DFT results

| formula | system | theory | remark | isotropic ¹⁷O hyperfine coupling a [MHz] | axial ¹⁷O hyperfine coupling b (A∥ = a + 2b) [MHz] |
|---|---|---|---|---|---|
| ferroelectric orthorhombic hafnium oxide | Si substitutional on Hf complexed with a native O interstitial (Si_{Hf}–Oᵢ), charge -1, spin 1/2, about C1 symmetry, nucleus: O with 1 O at 1.98 Å and 3 Hf at 2.03 to 2.19 Å, 1.98 Å from the atom with the most spin | r2SCAN on HSE06 geometries | this charge is never the stable one; the electron may be partly the host's own; in a test radical the isotropic part was over 25% off the all-electron value | -84.6 | -74.2 |